Simulation summary

hexagonal SiC (4H, P6₃mc) with 1.3×10²¹ Be atoms/cm³ occupying 2.78% of the C positions, r2SCAN cell dimensions of the dopant-free crystal, periodic neutral dopants, k site 4-fold coordinated by Si, local point group 3m, spin-orbit effects excluded
functional: r2SCAN
remark: not checked against measurements; another form is close in energy, and other methods may prefer it; the valence band edge is ill-defined
doping-induced valence-band-edge shift ΔE_v for the lowest split component (majority spin): -0.174 eV
majority-spin VB edge spectral weight in the lowest split component: 67 %
doping-induced valence-band-edge shift ΔE_v for the second-lowest split component (majority spin): 0.827 eV
majority-spin spectral weight of the second-lowest level of the split valence band edge: 27 %

gallium nitride, O–Mn complex (O_N–Mn_Ga), charge +1, spin 2, about Cs symmetry, nucleus: N with 1 Mn at 1.93 Å and 3 Ga at 1.97 to 1.98 Å, 1.93 Å from the atom with the most spin
functional: PBEsol on HSE06 geometries
isotropic ¹⁴N hfcc: -1.90 MHz
¹⁴N anisotropic hyperfine constant b (A∥ = a + 2b): -1.06 MHz
C_Q(¹⁴N): 0.75 MHz
spin-up minus spin-down electron count in the atom's Voronoi cell: 0.001 electrons